Simulation summary

Compound & Symmetry & Case & Method & Remark & Result \\
\hline
orthorhombic ZnTe & Cmcm, No. 63 & holes & r2SCAN with spin–orbit coupling & The undoped crystal's own electrons and holes change the coefficient by 10 μV/K or more up to 10²¹ per cm³ at 300 K, up to 10²¹ at 600 K and up to 10²¹ at 900 K, and the second set's often at heavier doping and lower temperature too. Those values hang on the overlap, and on giving electrons and holes the same relaxation time. r2SCAN can close a real gap & thermoelectric power (TEP) at 900 K with doping of 1e+18 per cubic centimetre 20 μV/K; thermoelectric power (TEP) at 900 K with doping of 1e+19 per cubic centimetre 20 μV/K; thermoelectric power (TEP) at 900 K with doping of 1e+20 per cubic centimetre 20 μV/K; thermoelectric power (TEP) at 900 K with doping of 1e+21 per cubic centimetre 20 μV/K \\
CaTiF6 & Fm-3m & electrons & HSE06 with spin–orbit coupling & The electrons are so heavy that they may hop rather than move in bands, which the calculation assumes & thermoelectric power (TEP) at 900 K with doping of 1e+18 per cubic centimetre -887 μV/K; thermoelectric power (TEP) at 900 K with doping of 1e+19 per cubic centimetre -688 μV/K; thermoelectric power (TEP) at 900 K with doping of 1e+20 per cubic centimetre -490 μV/K; thermoelectric power (TEP) at 900 K with doping of 1e+21 per cubic centimetre -290 μV/K \\
tetragonal C$_{16}$H$_{24}$AgKN$_4$O$_{12}$ & I4/m, No. 87 & conduction electrons & r2SCAN with spin–orbit coupling & The electrons are so heavy that they may hop rather than move in bands, which the calculation assumes & thermoelectric power (TEP) at 900 K with doping of 1e+18 per cubic centimetre -709 μV/K; thermoelectric power (TEP) at 900 K with doping of 1e+19 per cubic centimetre -510 μV/K; thermoelectric power (TEP) at 900 K with doping of 1e+20 per cubic centimetre -310 μV/K; thermoelectric power (TEP) at 900 K with doping of 1e+21 per cubic centimetre -88 μV/K \\
BaY2O4 & Pnma & holes & r2SCAN with spin–orbit coupling & - & thermoelectric power (TEP) at 900 K with doping of 1e+18 per cubic centimetre 822 μV/K; thermoelectric power (TEP) at 900 K with doping of 1e+19 per cubic centimetre 624 μV/K; thermoelectric power (TEP) at 900 K with doping of 1e+20 per cubic centimetre 426 μV/K; thermoelectric power (TEP) at 900 K with doping of 1e+21 per cubic centimetre 232 μV/K \\
smithsonite (ZnCO3) & R-3c & holes & HSE06 with spin–orbit coupling & - & thermoelectric power (TEP) at 900 K with doping of 1e+18 per cubic centimetre 843 μV/K; thermoelectric power (TEP) at 900 K with doping of 1e+19 per cubic centimetre 645 μV/K; thermoelectric power (TEP) at 900 K with doping of 1e+20 per cubic centimetre 447 μV/K; thermoelectric power (TEP) at 900 K with doping of 1e+21 per cubic centimetre 250 μV/K \\
rhombohedral CaMgTe$_2$ & R$\bar{3}$m, No. 166 & conduction electrons & r2SCAN with spin–orbit coupling & - & thermoelectric power (TEP) at 900 K with doping of 1e+18 per cubic centimetre -683 μV/K; thermoelectric power (TEP) at 900 K with doping of 1e+19 per cubic centimetre -485 μV/K; thermoelectric power (TEP) at 900 K with doping of 1e+20 per cubic centimetre -293 μV/K; thermoelectric power (TEP) at 900 K with doping of 1e+21 per cubic centimetre -129 μV/K \\
trigonal KNaSO$_4$ & P$\bar{3}$m1, No. 164 & conduction electrons & r2SCAN with spin–orbit coupling & - & thermoelectric power (TEP) at 900 K with doping of 1e+18 per cubic centimetre -556 μV/K; thermoelectric power (TEP) at 900 K with doping of 1e+19 per cubic centimetre -360 μV/K; thermoelectric power (TEP) at 900 K with doping of 1e+20 per cubic centimetre -174 μV/K \\
Na2Ca2(CO3)3 & Amm2 & electrons & r2SCAN with spin–orbit coupling & - & thermoelectric power (TEP) at 900 K with doping of 1e+18 per cubic centimetre -602 μV/K; thermoelectric power (TEP) at 900 K with doping of 1e+19 per cubic centimetre -404 μV/K; thermoelectric power (TEP) at 900 K with doping of 1e+20 per cubic centimetre -214 μV/K; thermoelectric power (TEP) at 900 K with doping of 1e+21 per cubic centimetre -69 μV/K \\
hexagonal BiTeCl & P6$_3$mc, No. 186 & holes & HSE06 with spin–orbit coupling & - & thermoelectric power (TEP) at 900 K with doping of 1e+18 per cubic centimetre 351 μV/K; thermoelectric power (TEP) at 900 K with doping of 1e+19 per cubic centimetre 361 μV/K; thermoelectric power (TEP) at 900 K with doping of 1e+20 per cubic centimetre 190 μV/K; thermoelectric power (TEP) at 900 K with doping of 1e+21 per cubic centimetre 97 μV/K \\
zeta-Nb$_2$O$_5$ & - & holes & HSE06 with spin–orbit coupling & - & thermoelectric power (TEP) at 900 K with doping of 1e+18 per cubic centimetre 802 μV/K; thermoelectric power (TEP) at 900 K with doping of 1e+19 per cubic centimetre 604 μV/K; thermoelectric power (TEP) at 900 K with doping of 1e+20 per cubic centimetre 406 μV/K; thermoelectric power (TEP) at 900 K with doping of 1e+21 per cubic centimetre 216 μV/K \\
monoclinic Pb$_2$ZrTiO$_6$ & Cm, No. 8 & conduction electrons & HSE06 with spin–orbit coupling & - & thermoelectric power (TEP) at 900 K with doping of 1e+18 per cubic centimetre -653 μV/K; thermoelectric power (TEP) at 900 K with doping of 1e+19 per cubic centimetre -456 μV/K; thermoelectric power (TEP) at 900 K with doping of 1e+20 per cubic centimetre -264 μV/K; thermoelectric power (TEP) at 900 K with doping of 1e+21 per cubic centimetre -107 μV/K \\
tetragonal CuIn$_2$AsS$_2$ & I$\bar{4}$m2, No. 119 & conduction electrons & r2SCAN with spin–orbit coupling & The undoped crystal's own electrons and holes change the coefficient by 10 μV/K or more up to 10¹⁸ per cm³ at 300 K, up to 10¹⁹ at 600 K and up to 10¹⁹ at 900 K, and the second set's often at heavier doping and lower temperature too. Those values hang on the overlap, and on giving electrons and holes the same relaxation time. r2SCAN can close a real gap. HSE06 gives these bands a gap of 0.63 eV & thermoelectric power (TEP) at 900 K with doping of 1e+18 per cubic centimetre -57 μV/K; thermoelectric power (TEP) at 900 K with doping of 1e+19 per cubic centimetre -69 μV/K; thermoelectric power (TEP) at 900 K with doping of 1e+20 per cubic centimetre -73 μV/K \\